Computed values

r2SCAN gives LaPd8Au4 (I4/mmm) a DOS(EF) of 0.54 per eV per atom.